Calculated properties

We ran SevenNet-l3i5 (machine-learned potential) on Ti4AuTl3 (P4/mmm) (remark: doubtful: it relaxed to a cell whose proportions differ from the given one's by over 8%) and found that its elastic constant C44 is 21.21 GPa, its Poisson's ratio from the Hill-averaged bulk and shear moduli is 0.417, its longitudinal sound velocity vl (polycrystalline) is 3.333 km/s, its aggregate shear-wave velocity VS is 1.256 km/s and its θD^el is 157.3 K.
We ran vdW-DF2 on LaH2I (R-3m) and found that its cell volume per atom is 22.6 Å³/atom.
We ran r2SCAN on CuTiF6 (P-31c) and found that its volumetric mass density is 3.924 g/cm3, its average distance from each atom to its closest neighbor is 1.892 angstrom, its length of lattice vector a is 4.906 angstrom, its c lattice constant is 9.153 angstrom and its average distance from the Ti site to its 6 nearest neighbors is 1.877 angstrom.
We ran WC on CaAuZn2Ge (calcium gold zinc germanide) (I4mm) and found that its cell volume per atom is 19.0 Å³/atom.